First-principles data

oxygen in place of carbon close to where SiO2 meets the polar surfaces of the 4H polytype of SiC (0.1 Å inside the a-SiO2 layer, measured from interface 2 with the C-face (000-1) of 4H-SiC, site bonded to 4 Si atoms) was studied in HISS (remark: one site in one model; shallow levels aren't counted), where its thermodynamically stable charge state with E_F at the 4H-SiC valence band maximum equals 2 e and its equilibrium charge state at E_F = E_C in 4H-SiC equals 0.00 e.